At the PBE0-D4//rev-vdW-DF2 level, gaseous TaF5 in the saturated vapor over solid Ta4F20 (1 formula unit per primitive cell of the C2/m molecular crystal) (remark: the same calculation in rev-vdW-DF2 missed its lab check on differences between like compounds; melting and decomposition are ignored; a very soft mode may overstate the entropy and pressure) shows a mole fraction at T(P$_{vap}$ = 1 Torr) of 3.1e-05. At the r2SCAN+rVV10//rev-vdW-DF2 level, gaseous NbCl5 in the saturated vapor over solid Nb2Cl10 (molecular crystal, space group P21/c, 2 formula units per primitive cell) (remark: the same calculation in rev-vdW-DF2 missed its lab check on differences between like compounds; melting and decomposition are ignored) shows a mole fraction at T(P$_{vap}$ = 1 Torr) of 1. At the r2SCAN-D4//rev-vdW-DF2 level, gaseous W2Cl10 in the saturated vapor over solid W2Cl10 (hypothetical molecular crystal built by substitution in the Mo analogue's structure, P$\bar{1}$, 1 f.u. in the primitive cell) (remark: the same calculation in rev-vdW-DF2 missed its lab check on differences between like compounds; melting and decomposition are ignored; the crystal's vibrations may need more k-points; the crystal's electronic state is unsure) shows a mole fraction at T(P$_{vap}$ = 1 Torr) of 0.0033.